Calculations on a neutral Rh vacancy in TaRhNi4 [F-43m] (24-atom cell) with MVS yield a density of states within about 0.4 eV of the Fermi energy of 1.080 states/eV per atom.
With rev-vdW-DF2, we obtain for tellurium-site bismuth (site 3 of 3) in ordered HfNbS2.5Te1.5 [Pm, No. 6] (1 of 6 replaced) (remark: doubtful: the average over energy may be far from the value at the Fermi level itself, and can even change the other way) a density of states within about 0.4 eV of the Fermi energy of 0.500 states/eV per atom.
Calculations on the (110) surface of FeCoNi3 [Cmcm] (13.8 Å film) with BEEF-vdW yield an electron work function of 4.73 eV.
Calculations on the (10-10) surface of GaAl2C [P63/mmc] (10.6 Å film) with GAM (remark: doubtful: it includes the strain energy of another functional's geometry) yield a γ_surf of 1.87 J/m2.